First-principles data

Q: What does transition-state theory on HSE06-D3(BJ)//r2SCAN+rVV10 with a ωB97M-V cluster correction give for the etch step (*N)2SiF2 + HF(g) → (*N)SiF3 + *NH (HF breaking the Si-N back bond; once the site has reacted with 1 HF) on β-Si3N4(10-10) slab capped with 4.5 NH2/nm² and 4.5 NH/nm² (periodic slab with a lateral area of 1.32 nm²) (remark: r2SCAN+rVV10 missed its lab check on barriers)?
A: The log10 of the rate of crossing the barrier in s⁻¹ (from the gas at 1 Torr, per free site, 250 °C) is -8.5, the log10 of the rate of crossing the barrier in s⁻¹ (from the gas at 1 Torr, per free site, 600 °C) is -4.1, the log10 of the rate constant of crossing the barrier in s⁻¹ (from the adsorbed state, 25 °C) is -20.0, the log10 of the rate constant of crossing the barrier in s⁻¹ (from the adsorbed state, 250 °C) is -6.2 and the log10 of the rate constant of crossing the barrier in s⁻¹ (from the adsorbed state, 600 °C) is 1.1.

Q: What does transition-state theory on RPBE//r2SCAN+rVV10 give for the etch step (*O)2Si(OH)2 + H2O(g) → (*O)Si(OH)3 + *OH (H2O breaking the Si-O back bond, with a neighbouring group of the surface as the proton's relay; once the site has reacted with 1 H2O) on α-quartz SiO2(10-10) with a vicinal silanol density of 7.6 nm⁻² (periodic slab with a lateral area of 1.31 nm²) (remark: r2SCAN+rVV10 missed its lab check on barriers; a higher saddle may lie on the way)?
A: The log10 of the rate of crossing the barrier in s⁻¹ (from the gas at 1 Torr, per free site, 25 °C) is -24.5, the log10 of the rate of crossing the barrier in s⁻¹ (from the gas at 1 Torr, per free site, 250 °C) is -13.6, the log10 of the rate of crossing the barrier in s⁻¹ (from the gas at 1 Torr, per free site, 600 °C) is -7.8, the log10 of the rate constant of crossing the barrier in s⁻¹ (from the adsorbed state, 25 °C) is -18.3 and the log10 of the rate constant of crossing the barrier in s⁻¹ (from the adsorbed state, 250 °C) is -5.6.

Q: What does transition-state theory on HSE06-D3(BJ)//r2SCAN+rVV10 give for the reaction Si-H* + AlMe3 → Si-Me* + AlHMe2 (ligand's swap with surface hydrogen) on hydrogen-passivated Si(100)-2×1 surface with one H bonded to each dimer Si atom (periodic cell with a 1.18 nm² cross section) (remark: not checked against measurements)?
A: The log10 of the rate of crossing the barrier in s⁻¹ (from the gas at 1 Torr, per free site, 100 °C) is -5.7, the log10 of the rate of crossing the barrier in s⁻¹ (from the gas at 1 Torr, per free site, 200 °C) is -4.6, the log10 of the rate of crossing the barrier in s⁻¹ (from the gas at 1 Torr, per free site, 300 °C) is -3.8, the log10 of the rate of crossing the barrier in s⁻¹ (from the gas at 1 Torr, per free site, 400 °C) is -3.3, the log10 of the rate constant of crossing the barrier in s⁻¹ (from the adsorbed state, 100 °C) is -1.0 and the log10 of the rate constant of crossing the barrier in s⁻¹ (from the adsorbed state, 200 °C) is 1.7.

Task: estimate the transition-state theory on rev-vdW-DF2//r2SCAN+rVV10 result for the etch step (*Ge)SiH2(OH) + H2O(g) → *GeH + SiH2(OH)2(g) (H2O breaking the last Si-Ge back bond) on (111) surface of germanium with every outermost atom terminated by a single hydrogen atom (periodic slab with a lateral area of 1.25 nm²) (remark: r2SCAN+rVV10 missed its lab check on barriers).
Answer: log10 of the rate of crossing the barrier in s⁻¹ (from the gas at 1 Torr, per free site, 25 °C) -11.1, log10 of the rate of crossing the barrier in s⁻¹ (from the gas at 1 Torr, per free site, 250 °C) -5.4, log10 of the rate of crossing the barrier in s⁻¹ (from the gas at 1 Torr, per free site, 600 °C) -2.3, log10 of the rate constant of crossing the barrier in s⁻¹ (from the adsorbed state, 25 °C) -7.1, log10 of the rate constant of crossing the barrier in s⁻¹ (from the adsorbed state, 250 °C) 0.7 and log10 of the rate constant of crossing the barrier in s⁻¹ (from the adsorbed state, 600 °C) 4.9